{"formula": "AuRuMn2Sb2", "sg": "P-4m2", "xc": "HSE06", "mean density of states in a window of roughly ±0.2 eV centred on EF [states/eV per atom]": 0.376, "degree of spin polarisation around EF [%]": 8.21, "largest single-site spin moment (m_max) [μB]": 4.234}
{"formula": "CoAgCuCa2O2S2", "sg": "I-4m2", "xc": "PBEsol+SOC", "mean density of states in a window of roughly ±0.2 eV centred on EF [states/eV per atom]": 0.474, "largest single-site spin moment (m_max) [μB]": 1.616, "maximum absolute local orbital moment [μB]": 0.081}
{"formula": "NiCoTi2", "sg": "I4/mmm", "case": "lattice parameters set to Ti2CoAl values", "xc": "LDA", "mean density of states in a window of roughly ±0.2 eV centred on EF [states/eV per atom]": 1.640}
{"formula": "Bi2Si3O9", "sg": "P63/m", "xc": "r2SCAN+D3(BJ)", "harmonic average of the effective mass of holes over crystal directions [m0]": 1.800}
{"formula": "Pd5PtAs", "sg": "P4/mmm", "xc": "MACE-MPA-0 (machine-learned potential)", "bulk modulus [GPa]": 160}
{"formula": "yttrium oxyiodide", "sg": "R-3m", "xc": "r2SCAN+D3(BJ)", "harmonic average of the effective mass of holes over crystal directions [m0]": 0.711}
{"formula": "MgPbZnSe3", "sg": "P3m1", "xc": "HSE06", "calculated bandgap [eV]": 0.7}
{"formula": "Ir4SiGe", "sg": "Pmn21", "xc": "SevenNet-0 (machine-learned potential)", "remark": "doubtful: it relaxed to a cell whose proportions differ from the given one's by over 8%", "bulk modulus [GPa]": 197}
{"formula": "MgTaCoAu", "sg": "P4mm", "xc": "PET-OMat-S (machine-learned potential)", "formation enthalpy [eV atom⁻¹]": -0.2}
{"formula": "Ni3Ba", "sg": "R-3m", "case": "(0001) plane strained biaxially by +3%, remaining dimensions unchanged", "xc": "AM05", "mean density of states in a window of roughly ±0.2 eV centred on EF [states/eV per atom]": 1.223, "average Fermi velocity [10⁵ m/s]": 2.203}
{"formula": "Nb3NiO8", "sg": "Cm", "xc": "HSE06", "remark": "doubtful: it includes the strain energy of another functional's geometry", "formation enthalpy [eV atom⁻¹]": -2.5}
{"formula": "BeNa2GeAs2", "sg": "P3m1", "xc": "PET-OMAD-S (machine-learned potential)", "mean atomic volume [Å3/atom]": 21}
{"formula": "K2Ag3Br5", "sg": "C2/m", "xc": "SevenNet-l3i5+D3(BJ) (machine-learned potential)", "bulk modulus [GPa]": 25}
{"formula": "Hf2Rh2Zn", "sg": "Immm", "case": "on the lattice of Hf2Co2Zn", "xc": "vdW-DF-cx", "mean density of states in a window of roughly ±0.2 eV centred on EF [states/eV per atom]": 0.734}
{"formula": "C6H18N8O6Se2", "sg": "P-1", "xc": "rVV10", "lowest optical phonon frequency at Γ (imaginary shown as negative) [cm⁻¹]": 41.39}
{"formula": "SnV6Sb", "sg": "Pm-3", "xc": "HSE06", "calculated bandgap [eV]": 0.0}
{"formula": "Co4NbLu", "sg": "F-43m", "xc": "r²SCAN", "formation enthalpy [eV atom⁻¹]": 0.0}
{"formula": "Zn5Ag", "sg": "Cmmm", "xc": "PET-OMAD-S (machine-learned potential)", "Voigt–Reuss–Hill shear modulus [GPa]": 13.85, "E_VRH [GPa]": 39.87, "ΔE (vs. P-62m phase) [meV per atom]": 25.82, "polycrystalline Poisson's ratio ν (Hill average)": 0.440, "speed of sound (longitudinal, polycrystalline) [km s⁻¹]": 3.919, "shear sound speed (polycrystalline) [km s⁻¹]": 1.287}
{"formula": "GaBiCl6", "sg": "R-3", "case": "lattice parameters set to BiAlCl6 values", "xc": "RS-DDH", "calculated minimum direct energy gap [eV]": 4.281}
{"formula": "TaMnNi5Rh", "sg": "Pmmm", "case": "-0.8% uniaxial strain along [010]", "xc": "MS1", "mean atomic volume [Å3/atom]": 12}
{"formula": "Co4La2SiGeN2", "sg": "Amm2", "case": "FM", "xc": "PBEsol", "formation enthalpy [eV atom⁻¹]": -0.8}
{"formula": "CuMn5", "sg": "Cmmm", "xc": "PBEsol", "bulk modulus [GPa]": 171}
{"formula": "In8Sb2AsP3", "sg": "Pm", "xc": "PBEsol", "remark": "without LO-TO splitting", "highest phonon wavenumber at q = 0 (without LO–TO splitting) [cm⁻¹]": 246}
{"formula": "Si2H2Cl4", "sg": "P21/c", "case": "under uniaxial strain of +1.5% in the [001] direction", "xc": "r2SCAN+rVV10", "remark": "doubtful", "harmonic average of the effective mass of holes over crystal directions [m0]": 7.026}